[r2SCAN+rVV10] orthorhombic Cr2MnO8Te (Cmmm), neutral antisite manganese on the chromium sublattice, simulation box of 24 atoms (remark: not the ground state; doubtful: the average over energy may be far from the value at the Fermi level itself, and can even change the other way): electron spin polarization in an energy window around EF = 93.00 %